Computed values

Crystal  System  Method  Remark  (0/-2) charge transition level above the Ge VBM [eV]
an O vacancy near the interface of GeO2 on Ge(001)  4.9 Å into the amorphous GeO2 from interface 2, at a site bonded to 2 Ge  TASK  one site in one model; the same calculation in HSE06 missed its lab check  0.56